Relaxed structures from a DFT study of Fe on Ga's site next to S on O's site in Ga2O3 (C2/m)

They can include metastable forms and reference structures, such as a clean host or a free molecule. Learned potentials proposed many of the starting structures, and made any amorphous part.

A periodic cell (FeGa67O101S, charge -1, net moment 4 μB), relaxed in DD-r2SCAN (26.5% exact exchange):
170
Lattice="-3.3153 -4.5262 -11.2031 -1.3831 -12.0698 5.6015 -10.7797 6.0349 -5.6015" pbc="T T T"
Ga -13.394 1.513 -15.153
O -12.972 -4.522 -13.402
O -12.965 -1.515 -13.394
O -12.941 1.503 -13.395
Ga -10.108 -3.032 -12.843
Ga -10.107 -0.02 -12.85
O -9.111 -4.534 -12.568
O -9.124 -1.528 -12.551
Ga -13.312 -6.029 -12.256
Ga -13.332 -3.019 -12.246
Ga -13.316 -0.008 -12.25
O -11.441 -6.025 -11.583
O -5.33 -4.527 -11.565
O -11.444 -3.02 -11.567
O -11.437 -0.015 -11.566
O -13.459 -7.549 -10.855
O -7.37 -6.038 -10.852
O -13.477 -4.521 -10.852
O -7.384 -3.033 -10.832
O -13.481 -1.51 -10.85
Ga -11.612 -10.576 -10.172
Ga -11.607 -7.529 -10.175
Ga -5.482 -6.02 -10.181
Ga -11.599 -4.519 -10.181
Ga -5.488 -3.012 -10.163
Ga -11.606 -1.512 -10.175
Ga -11.594 1.504 -10.176
O -9.719 -7.5 -9.905
O -3.581 -6.022 -9.869
O -9.709 -4.522 -9.863
Ga -8.782 -9.051 -9.808
O -9.712 -1.518 -9.837
O -9.71 1.492 -9.831
Ga -8.691 -6.018 -9.535
Ga -8.72 -3.024 -9.544
Ga -8.73 -0.014 -9.528
O -5.736 -7.517 -9.052
O -11.947 -12.079 -9.007
O -11.937 -9.061 -9.036
O -11.966 -6.018 -9.033
O -5.807 -4.512 -9.027
O -11.95 -3.014 -9.019
O -5.829 -1.515 -8.998
O -11.943 -0.002 -9.028
O -11.918 3.02 -9.026
S -7.795 -9.112 -7.903
O -8.272 -12.143 -7.753
O -8.175 -5.878 -7.828
O -8.253 -2.973 -7.792
O -8.252 0.01 -7.779
Ga -5.442 -10.558 -7.25
Ga -11.494 -9.062 -7.267
Ga -11.505 -6.018 -7.269
Ga -5.399 -4.527 -7.257
Ga -11.481 -3.009 -7.261
Ga -11.47 0.006 -7.273
Ga -11.461 3.018 -7.267
Ga -5.399 -13.578 -7.243
Ga -5.456 -7.549 -7.24
Ga -5.382 -1.511 -7.237
O -4.422 -12.069 -6.962
O -10.511 -10.578 -6.966
O -4.44 -9.053 -6.96
O -10.576 -7.538 -7.002
O -4.424 -6.041 -6.973
O -10.506 -4.516 -6.974
O -4.395 -3.02 -6.97
O -10.492 -1.502 -6.985
O -10.482 1.508 -6.985
O -10.482 4.528 -6.979
Ga -8.602 -13.628 -6.615
Ga -8.587 -4.494 -6.636
Ga -2.508 -3.023 -6.639
Ga -8.597 -1.494 -6.63
Ga -8.594 1.511 -6.619
Ga -8.637 -10.664 -6.506
Fe -8.655 -7.452 -6.548
O -12.806 -9.068 -5.957
O -6.71 -1.487 -5.954
O -6.716 -13.61 -5.941
O -6.668 -10.657 -5.857
O -12.809 -6.021 -5.948
O -6.691 -4.474 -5.949
O -6.715 1.511 -5.938
O -6.644 -7.497 -5.827
O -2.682 -4.527 -5.263
O -8.751 -2.983 -5.251
O -8.774 -12.127 -5.201
O -8.747 -5.869 -5.171
O -2.668 -1.506 -5.243
O -8.759 0.005 -5.239
O -8.758 3.016 -5.235
O -8.75 -9.192 -5.142
Ga -12.951 -7.545 -4.572
Ga -6.872 -3.007 -4.577
Ga -6.886 0.001 -4.554
Ga -6.887 3.014 -4.553
Ga -6.854 -12.077 -4.521
Ga -6.902 -9.052 -4.522
Ga -6.888 -6.026 -4.545
O -11.045 -1.535 -4.274
O -11.048 1.51 -4.282
O -4.971 -15.082 -4.235
O -4.96 -12.088 -4.193
O -4.998 -9.06 -4.193
O -11.052 -7.547 -4.243
O -4.988 -6.016 -4.204
O -11.088 -4.523 -4.225
O -4.978 -2.992 -4.244
O -4.99 0.012 -4.23
Ga -4.028 -7.54 -3.958
Ga -4.007 -4.509 -3.979
Ga -10.07 -3.033 -3.962
Ga -3.994 -1.489 -3.958
Ga -10.105 -0.009 -3.96
Ga -10.094 3.02 -3.953
Ga -3.977 -13.587 -3.937
Ga -4.004 -10.561 -3.938
Ga -10.096 -9.073 -3.924
Ga -10.086 -6.023 -3.941
O -7.203 -10.581 -3.357
O -7.257 -7.535 -3.365
O -7.208 -4.496 -3.41
O -7.226 -1.506 -3.41
O -7.235 1.506 -3.403
O -3.524 -13.584 -2.177
O -3.55 -10.558 -2.172
O -9.648 -9.058 -2.165
O -3.554 -7.55 -2.194
O -9.641 -6.033 -2.179
O -3.511 -4.515 -2.239
O -9.637 -3.018 -2.195
O -3.539 -1.499 -2.199
O -3.554 1.481 -2.178
Ga -6.773 -4.519 -1.664
Ga -6.758 -10.562 -1.61
Ga -6.77 -7.534 -1.622
Ga -6.778 -1.518 -1.646
O -5.777 -6.021 -1.365
O -11.872 -4.526 -1.363
O -5.774 -3.017 -1.374
O -5.776 -12.077 -1.335
O -5.787 -9.044 -1.327
Ga -3.865 -6.025 -1.084
Ga -3.863 -3.016 -1.08
Ga -3.888 -12.07 -1.028
Ga -3.898 -9.044 -1.023
Ga -9.977 -7.546 -1.035
Ga -9.976 -4.522 -1.044
Ga -3.901 -0.018 -1.022
O -2.025 -9.047 -0.36
O -8.114 -7.552 -0.352
O -2.012 -6.037 -0.392
O -8.097 -4.522 -0.371
O -2.004 -3.009 -0.385
O -4.034 -4.52 0.24
O -4.064 -10.554 0.374
O -4.057 -7.531 0.374
O -10.143 -6.032 0.353
Ga -2.194 -10.564 1.05
Ga -2.164 -7.566 1.016
Ga -2.166 -4.528 1.022
O -6.414 -6.07 1.299
O -6.376 -9.042 1.384
Ga -5.391 -10.549 1.665
Ga -5.376 -7.534 1.683
O -2.378 -6.075 2.141
O -2.526 -12.08 2.191
O -2.534 -9.059 2.195
Ga -2.074 -12.07 3.951

A periodic cell (FeGa67O101S, charge +2, net moment 5 μB), relaxed in r2SCAN:
170
Lattice="-3.3555 -4.5596 -11.2827 -1.3864 -12.1589 5.6413 -10.8701 6.0794 -5.6413" pbc="T T T"
Ga -13.542 -1.512 -15.251
Ga -13.527 1.527 -15.257
O -13.066 -4.546 -13.486
O -13.057 -1.507 -13.485
O -13.03 1.528 -13.495
Ga -10.18 -3.052 -12.941
Ga -10.188 -0.022 -12.947
O -9.186 -4.57 -12.654
O -9.191 -1.534 -12.644
Ga -13.402 -6.067 -12.341
Ga -13.374 -3.02 -12.323
Ga -13.39 0.017 -12.332
O -11.525 -6.075 -11.648
O -5.392 -4.552 -11.644
O -11.514 -3.047 -11.637
O -11.507 -0.001 -11.631
O -13.596 -7.59 -10.943
O -7.44 -6.089 -10.943
O -13.586 -4.566 -10.937
O -7.448 -3.047 -10.924
O -13.56 -1.508 -10.914
Ga -5.548 -6.012 -10.252
Ga -11.678 -4.568 -10.251
Ga -11.751 -10.668 -10.244
Ga -11.733 -7.591 -10.25
Ga -5.553 -3.021 -10.232
Ga -11.687 -1.519 -10.227
Ga -11.679 1.513 -10.235
Ga -8.951 -9.147 -10.063
O -9.814 -7.575 -9.926
O -3.643 -6.066 -9.92
O -9.771 -4.571 -9.898
O -9.79 -1.533 -9.887
O -9.768 1.518 -9.925
Ga -8.76 -6.081 -9.631
Ga -8.783 -3.046 -9.622
Ga -8.82 -0.013 -9.574
O -12.063 -12.176 -9.071
O -12.038 -9.127 -9.097
O -5.854 -7.516 -9.097
O -12.051 -6.082 -9.083
O -5.923 -4.527 -9.075
O -12.051 -3.056 -9.093
O -12.029 -0.001 -9.053
O -12.014 3.041 -9.096
O -5.913 -1.524 -9.048
O -6.383 -10.129 -8.66
S -7.781 -9.33 -8.143
O -8.322 -12.23 -7.805
O -8.298 -6.056 -7.847
O -8.33 -3.011 -7.845
O -8.343 0.006 -7.815
Ga -11.585 -9.142 -7.325
Ga -5.413 -7.543 -7.302
Ga -11.559 -6.107 -7.321
Ga -5.44 -4.528 -7.307
Ga -11.539 -3.071 -7.348
Ga -5.44 -1.512 -7.276
Ga -11.573 0.001 -7.278
Ga -11.541 3.054 -7.333
O -4.467 -12.133 -7.09
O -10.559 -10.65 -7.055
O -10.52 -7.644 -7.087
Ga -5.381 -10.589 -7.046
O -4.419 -9.063 -6.971
O -4.431 -6.034 -7.006
O -10.561 -4.589 -7.022
O -4.437 -3.024 -7.005
O -10.61 -1.531 -6.973
O -10.597 1.52 -6.977
O -10.574 4.579 -7.034
Ga -8.669 -13.746 -6.675
Ga -8.657 -4.507 -6.69
Ga -2.524 -3.037 -6.7
Ga -8.682 -1.506 -6.668
Ga -8.677 1.53 -6.67
Fe -8.665 -7.46 -6.564
Ga -8.723 -10.795 -6.535
O -6.78 -13.677 -5.984
O -12.888 -9.117 -6.01
O -6.727 -7.569 -5.952
O -12.884 -6.097 -6.009
O -6.781 -4.543 -6.005
O -6.787 -1.512 -5.986
O -6.795 1.52 -5.975
O -6.774 -10.668 -5.862
O -8.826 -9.144 -5.307
O -2.68 -4.552 -5.299
O -8.856 -3.014 -5.279
O -2.692 -1.519 -5.296
O -8.856 0 -5.264
O -8.859 3.028 -5.276
O -8.847 -12.2 -5.217
O -8.828 -6.024 -5.241
Ga -13.058 -7.608 -4.61
Ga -6.901 -6.064 -4.575
Ga -6.942 -3.02 -4.601
Ga -6.955 0 -4.575
Ga -6.96 3.027 -4.582
Ga -6.942 -12.169 -4.509
Ga -6.944 -9.12 -4.519
O -5.036 -15.197 -4.268
O -5.024 -12.156 -4.274
O -11.134 -7.589 -4.311
O -11.177 -4.538 -4.277
O -5.032 -3.041 -4.263
O -5.041 -0.001 -4.275
O -5.025 -9.127 -4.232
O -5.012 -6.079 -4.243
O -11.231 -1.488 -4.218
O -11.221 1.515 -4.2
Ga -4.047 -13.682 -3.979
Ga -4.019 -10.647 -3.963
Ga -10.17 -9.119 -3.982
Ga -4.024 -7.604 -3.975
Ga -10.193 -6.054 -3.952
Ga -4.019 -4.553 -4.013
Ga -10.19 -3.017 -3.976
Ga -4.041 -1.515 -4.01
Ga -10.179 0.013 -3.968
O -7.31 -4.547 -3.463
O -7.323 -10.633 -3.374
O -7.306 -7.584 -3.416
O -7.3 -1.523 -3.426
O -7.31 1.514 -3.423
O -3.508 -4.57 -2.254
O -3.556 -13.681 -2.216
O -3.565 -10.654 -2.198
O -9.728 -9.12 -2.207
O -3.56 -7.605 -2.186
O -9.704 -6.062 -2.197
O -9.712 -3.024 -2.212
O -3.56 -1.511 -2.239
O -3.553 1.49 -2.212
Ga -6.868 -4.549 -1.706
Ga -6.822 -1.527 -1.659
Ga -6.832 -10.633 -1.613
Ga -6.842 -7.582 -1.636
O -5.828 -12.152 -1.369
O -5.841 -9.101 -1.352
O -5.841 -6.052 -1.376
O -11.984 -4.531 -1.4
O -5.832 -3.058 -1.373
Ga -3.918 -12.177 -1.052
Ga -3.949 -9.15 -1.071
Ga -10.065 -7.598 -1.054
Ga -3.919 -6.072 -1.097
Ga -10.077 -4.544 -1.052
Ga -3.9 -3.027 -1.14
Ga -3.926 -0.016 -1.055
O -2.034 -9.165 -0.417
O -8.199 -7.617 -0.363
O -8.165 -4.548 -0.367
O -2.022 -3.011 -0.4
O -2.025 -6.078 -0.243
O -4.06 -4.541 0.218
O -10.239 -6.067 0.347
O -4.086 -10.639 0.355
O -4.065 -7.553 0.407
Ga -2.168 -7.748 0.862
Ga -2.212 -10.68 1.046
Ga -2.186 -4.419 0.96
O -6.485 -6.156 1.295
O -6.425 -9.13 1.381
Ga -5.429 -10.649 1.661
Ga -5.431 -7.624 1.701
O -2.545 -12.174 2.199
O -2.566 -9.102 2.169
Ga -2.09 -12.144 3.976
Ga -2.129 -9.102 3.957

A periodic cell (FeGa67O101S, net moment 5 μB), relaxed in r2SCAN:
170
Lattice="-3.3555 -4.5596 -11.2827 -1.3864 -12.1589 5.6413 -10.8701 6.0794 -5.6413" pbc="T T T"
Ga -13.529 -1.514 -15.26
Ga -13.52 1.527 -15.257
O -13.077 -4.554 -13.492
O -13.07 -1.523 -13.487
O -13.045 1.521 -13.49
Ga -10.196 -3.053 -12.938
Ga -10.193 -0.018 -12.944
O -9.198 -4.57 -12.653
O -9.2 -1.536 -12.646
Ga -13.428 -6.071 -12.341
Ga -13.436 -3.039 -12.331
Ga -13.418 -0.002 -12.338
O -11.541 -6.069 -11.656
O -5.391 -4.563 -11.641
O -11.536 -3.043 -11.642
O -11.527 -0.007 -11.644
O -13.585 -7.603 -10.929
O -7.444 -6.088 -10.926
O -13.59 -4.556 -10.926
O -7.454 -3.052 -10.918
O -13.586 -1.519 -10.928
Ga -11.721 -7.585 -10.251
Ga -5.536 -6.066 -10.254
Ga -11.717 -10.655 -10.242
Ga -11.698 -4.552 -10.248
Ga -5.554 -3.038 -10.231
Ga -11.7 -1.522 -10.242
Ga -11.688 1.517 -10.244
O -9.818 -7.557 -9.974
Ga -8.882 -9.119 -9.906
O -3.626 -6.065 -9.93
O -9.788 -4.557 -9.91
O -9.791 -1.524 -9.905
O -9.781 1.515 -9.91
Ga -8.781 -6.07 -9.625
Ga -8.795 -3.04 -9.618
Ga -8.807 -0.009 -9.592
O -12.054 -12.167 -9.071
O -12.034 -9.121 -9.091
O -5.811 -7.571 -9.11
O -12.063 -6.068 -9.088
O -5.905 -4.555 -9.082
O -12.052 -3.039 -9.08
O -5.907 -1.525 -9.064
O -12.042 0 -9.089
O -12.028 3.041 -9.089
S -7.893 -9.128 -7.963
O -8.316 -3.013 -7.85
O -8.33 -12.215 -7.818
O -8.331 -6.016 -7.846
O -8.312 0.008 -7.834
Ga -5.452 -13.68 -7.297
Ga -5.475 -10.639 -7.297
Ga -11.587 -9.132 -7.316
Ga -5.471 -7.598 -7.296
Ga -11.603 -6.06 -7.317
Ga -5.443 -4.557 -7.308
Ga -11.578 -3.032 -7.309
Ga -5.439 -1.52 -7.293
Ga -11.564 0.004 -7.32
Ga -11.558 3.039 -7.317
O -4.464 -12.159 -7.009
O -10.587 -10.65 -7.02
O -4.476 -9.119 -7.003
O -10.615 -7.593 -7.041
O -4.456 -6.077 -7.017
O -10.588 -4.554 -7.017
O -4.443 -3.039 -7.019
O -10.577 -1.517 -7.031
O -10.568 1.519 -7.035
O -10.571 4.562 -7.031
Ga -8.671 -13.727 -6.677
Ga -8.67 -4.508 -6.68
Ga -2.535 -3.041 -6.69
Ga -8.67 -1.504 -6.681
Ga -8.667 1.523 -6.669
Ga -8.706 -10.747 -6.569
Fe -8.735 -7.485 -6.596
O -6.781 -13.7 -5.984
O -12.903 -9.122 -6
O -12.91 -6.074 -5.992
O -6.776 -4.539 -6.003
O -6.776 -1.513 -5.995
O -6.777 1.521 -5.981
O -6.748 -10.708 -5.913
O -6.736 -7.543 -5.909
O -2.699 -4.556 -5.303
O -8.832 -3.026 -5.288
O -2.7 -1.519 -5.284
O -8.833 0.001 -5.279
O -8.832 3.04 -5.276
O -8.848 -12.194 -5.245
O -8.832 -9.153 -5.227
O -8.837 -6.006 -5.23
Ga -6.921 -12.166 -4.557
Ga -6.949 -9.119 -4.55
Ga -13.068 -7.599 -4.597
Ga -6.925 -6.072 -4.571
Ga -6.935 -3.029 -4.605
Ga -6.948 0.001 -4.584
Ga -6.945 3.035 -4.585
O -5.03 -15.196 -4.26
O -11.151 -7.599 -4.279
O -11.172 -4.554 -4.259
O -5.029 -3.029 -4.276
O -11.143 -1.535 -4.29
O -5.038 0.004 -4.262
O -11.142 1.523 -4.299
O -5.018 -12.168 -4.229
O -5.038 -9.122 -4.236
O -5.022 -6.067 -4.246
Ga -4.032 -13.685 -3.965
Ga -4.039 -10.639 -3.965
Ga -4.047 -7.599 -3.982
Ga -4.032 -4.547 -4.007
Ga -10.161 -3.046 -3.978
Ga -4.039 -1.51 -3.987
Ga -10.181 -0.004 -3.982
Ga -10.179 -9.127 -3.95
Ga -10.188 -6.069 -3.95
O -7.298 -10.646 -3.397
O -7.306 -7.589 -3.401
O -7.296 -4.543 -3.447
O -7.3 -1.522 -3.435
O -7.304 1.516 -3.427
O -3.531 -4.554 -2.255
O -3.553 -13.681 -2.196
O -3.569 -10.637 -2.191
O -9.706 -9.121 -2.187
O -3.569 -7.608 -2.209
O -9.702 -6.078 -2.191
O -9.705 -3.039 -2.204
O -3.565 -1.515 -2.217
O -3.572 1.492 -2.2
Ga -6.837 -4.555 -1.685
Ga -6.834 -1.53 -1.661
Ga -6.822 -10.637 -1.634
Ga -6.823 -7.59 -1.636
O -5.831 -12.161 -1.359
O -5.834 -9.113 -1.35
O -5.825 -6.063 -1.382
O -11.968 -4.56 -1.374
O -5.826 -3.045 -1.391
Ga -3.896 -6.074 -1.094
Ga -3.896 -3.044 -1.095
Ga -3.925 -12.158 -1.04
Ga -3.928 -9.115 -1.034
Ga -10.055 -7.603 -1.039
Ga -10.059 -4.555 -1.047
Ga -3.932 -0.018 -1.039
O -2.038 -9.117 -0.357
O -8.175 -7.606 -0.353
O -2.026 -6.08 -0.383
O -8.162 -4.556 -0.368
O -2.022 -3.034 -0.382
O -4.068 -4.555 0.243
O -4.094 -10.638 0.369
O -4.088 -7.588 0.368
O -10.222 -6.073 0.357
Ga -2.185 -7.614 1.031
Ga -2.177 -4.558 1.027
Ga -2.21 -10.638 1.058
O -6.459 -6.121 1.316
O -6.422 -9.117 1.392
Ga -5.431 -10.637 1.671
Ga -5.415 -7.601 1.685
O -2.55 -12.164 2.207
O -2.559 -9.122 2.21
O -2.443 -6.107 2.17
Ga -2.088 -12.16 3.98

A periodic cell (FeGa67O101S, charge -1, net moment 4 μB), relaxed in r2SCAN:
170
Lattice="-3.3555 -4.5596 -11.2827 -1.3864 -12.1589 5.6413 -10.8701 6.0794 -5.6413" pbc="T T T"
Ga -13.516 1.524 -15.259
O -13.079 -4.556 -13.496
O -13.072 -1.526 -13.488
O -13.049 1.514 -13.49
Ga -10.202 -3.054 -12.937
Ga -10.203 -0.019 -12.944
O -9.198 -4.567 -12.659
O -9.21 -1.538 -12.644
Ga -13.431 -6.074 -12.344
Ga -13.45 -3.042 -12.333
Ga -13.434 -0.007 -12.338
O -11.543 -6.07 -11.662
O -5.386 -4.561 -11.644
O -11.546 -3.043 -11.646
O -11.54 -0.015 -11.645
O -13.577 -7.604 -10.935
O -7.442 -6.084 -10.93
O -13.595 -4.555 -10.93
O -7.455 -3.055 -10.911
O -13.599 -1.521 -10.929
Ga -5.537 -6.065 -10.252
Ga -11.701 -4.553 -10.25
Ga -11.714 -10.653 -10.243
Ga -11.708 -7.585 -10.248
Ga -5.543 -3.035 -10.234
Ga -11.709 -1.523 -10.246
Ga -11.696 1.515 -10.247
O -9.806 -7.556 -9.975
Ga -8.86 -9.118 -9.868
O -3.622 -6.066 -9.936
O -9.795 -4.556 -9.929
O -9.799 -1.528 -9.905
O -9.797 1.505 -9.9
Ga -8.77 -6.063 -9.598
Ga -8.8 -3.046 -9.61
Ga -8.81 -0.013 -9.595
O -12.06 -12.168 -9.073
O -12.046 -9.126 -9.098
O -5.802 -7.572 -9.116
O -12.074 -6.065 -9.095
O -5.874 -4.545 -9.09
O -12.063 -3.037 -9.084
O -5.895 -1.526 -9.062
O -12.055 -0.002 -9.092
O -12.032 3.042 -9.089
S -7.877 -9.161 -7.947
O -8.247 -5.932 -7.875
O -8.335 -12.23 -7.81
O -8.317 -2.996 -7.847
O -8.318 0.01 -7.834
Ga -5.45 -13.679 -7.297
Ga -5.493 -10.636 -7.302
Ga -11.588 -9.126 -7.319
Ga -5.505 -7.604 -7.291
Ga -11.598 -6.066 -7.32
Ga -5.448 -4.56 -7.309
Ga -11.58 -3.032 -7.315
Ga -5.432 -1.522 -7.29
Ga -11.569 0.005 -7.326
Ga -11.559 3.04 -7.32
O -4.465 -12.157 -7.014
O -10.602 -10.656 -7.019
O -4.482 -9.12 -7.012
O -10.649 -7.594 -7.047
O -4.466 -6.085 -7.025
O -10.596 -4.55 -7.026
O -4.437 -3.041 -7.022
O -10.582 -1.514 -7.036
O -10.572 1.519 -7.036
O -10.572 4.561 -7.03
Ga -8.677 -13.728 -6.665
Ga -8.664 -4.527 -6.684
Ga -2.535 -3.045 -6.687
Ga -8.672 -1.505 -6.679
Ga -8.669 1.522 -6.668
Ga -8.712 -10.74 -6.557
Fe -8.724 -7.512 -6.609
O -6.775 -13.708 -5.981
O -12.91 -9.132 -5.997
O -12.913 -6.067 -5.989
O -6.751 -4.509 -5.989
O -6.769 -1.499 -5.995
O -6.774 1.521 -5.978
O -6.727 -10.731 -5.897
O -6.709 -7.552 -5.872
O -2.709 -4.56 -5.302
O -8.827 -3.006 -5.291
O -2.696 -1.517 -5.282
O -8.834 0.005 -5.279
O -8.833 3.038 -5.275
O -8.849 -12.217 -5.241
O -8.826 -9.252 -5.185
O -8.822 -5.924 -5.221
Ga -6.913 -12.166 -4.552
Ga -6.964 -9.118 -4.554
Ga -13.057 -7.6 -4.602
Ga -6.948 -6.071 -4.579
Ga -6.931 -3.03 -4.608
Ga -6.945 0.001 -4.586
Ga -6.946 3.036 -4.585
O -5.015 -15.194 -4.263
O -11.145 -7.602 -4.27
O -11.177 -4.557 -4.254
O -5.023 -3.015 -4.272
O -11.137 -1.544 -4.3
O -5.034 0.011 -4.257
O -11.14 1.521 -4.308
O -5.005 -12.177 -4.222
O -5.043 -9.126 -4.222
O -5.033 -6.061 -4.234
Ga -4.014 -13.687 -3.963
Ga -4.041 -10.638 -3.964
Ga -10.177 -9.139 -3.951
Ga -4.064 -7.596 -3.983
Ga -10.165 -6.07 -3.972
Ga -4.043 -4.544 -4.004
Ga -10.154 -3.055 -3.988
Ga -4.031 -1.502 -3.983
Ga -10.186 -0.009 -3.985
Ga -10.176 3.043 -3.978
O -7.274 -10.658 -3.382
O -7.327 -7.59 -3.392
O -7.28 -4.532 -3.435
O -7.296 -1.518 -3.435
O -7.304 1.516 -3.428
O -3.533 -4.549 -2.254
O -3.545 -13.684 -2.192
O -3.571 -10.635 -2.187
O -9.716 -9.125 -2.181
O -3.575 -7.605 -2.209
O -9.708 -6.079 -2.196
O -9.706 -3.04 -2.21
O -3.561 -1.511 -2.214
O -3.575 1.492 -2.193
Ga -6.827 -4.553 -1.678
Ga -6.832 -1.528 -1.66
Ga -6.813 -10.64 -1.625
Ga -6.825 -7.59 -1.638
O -5.824 -6.066 -1.378
O -11.965 -4.56 -1.374
O -5.821 -3.039 -1.389
O -5.822 -12.165 -1.347
O -5.834 -9.11 -1.339
Ga -3.897 -6.07 -1.092
Ga -10.054 -4.557 -1.055
Ga -3.895 -3.039 -1.088
Ga -3.918 -12.159 -1.037
Ga -3.93 -9.111 -1.032
Ga -10.056 -7.602 -1.045
Ga -3.933 -0.018 -1.03
O -2.04 -9.114 -0.359
O -8.176 -7.608 -0.353
O -2.028 -6.081 -0.39
O -8.16 -4.556 -0.372
O -2.02 -3.032 -0.384
O -4.066 -4.553 0.242
O -4.095 -10.632 0.374
O -4.089 -7.587 0.374
O -10.221 -6.076 0.353
Ga -2.18 -7.621 1.026
Ga -2.18 -4.56 1.029
Ga -2.208 -10.642 1.058
O -6.46 -6.115 1.313
O -6.423 -9.111 1.395
Ga -5.43 -10.629 1.678
Ga -5.415 -7.592 1.695
O -2.553 -12.168 2.207
O -2.559 -9.125 2.21
O -2.41 -6.117 2.158
Ga -2.085 -12.159 3.977
